At the harmonic transition-state theory on RPBE//rev-vdW-DF2 level, the splitting of surface-bound N<sub>2</sub>H<sub>4</sub> into 2 surface-bound NH<sub>2</sub> fragments on molybdenum(110) with a pre-existing chlorine coverage of 8.9 atoms per nm² (1.12 nm² surface supercell) (remark: the layer rearranges into a higher form than its reference, and a lower one may exist) shows a log10 of the reverse reaction rate per site in s⁻¹ at unit coverages and 300 °C of -8.1.

At the harmonic transition-state theory on optB88-vdW//rev-vdW-DF2 level, the reaction OH* → H* + O* on Co/Si-terminated CoSi(100) precovered with 15.4 Si per nm² (1.17 nm² cell) (remark: the same calculation in rev-vdW-DF2 missed its lab check on clean surfaces' barriers; the surface itself rearranges; the layer rearranges into a higher form than its reference, and a lower one may exist; the barrier may be too high, as the path starts above the reactants' lowest state) shows a log10 of the reverse reaction rate per site in s⁻¹ at unit coverages and 300 °C of -2.8.